Calculated properties

formula	system	theory	remark	result
GaN	phosphorus-cadmium pair (P_N–Cd_Ga), spin-1/2 center with charge 0, near-Cs symmetry	PBEsol on HSE06 geometries	-	total spin population on the Cd atoms 0.09 electrons; total spin population on the Ga atoms 0.05 electrons; total spin population on the N atoms 0.46 electrons; total spin population on the P atoms 0.40 electrons
GaP	oxygen-cadmium pair (O_P–Cd_Ga), spin-1/2 defect with charge -1 in a roughly C_3v configuration	PBEsol on HSE06 geometries	this charge is never the stable one; probably depends on the cell's size	total spin population on the Cd atoms 0.05 electrons; total spin population on the Ga atoms 0.49 electrons; total spin population on the O atoms 0.09 electrons; total spin population on the P atoms 0.38 electrons